r2SCAN run on zinc-blende GaSb (space group F-43m), +0.75% uniaxial strain along [111] finished: ΔE vs. the undeformed cell = 0.428 meV per atom, uniaxial tensile stress (negative in compression) = 0.717 GPa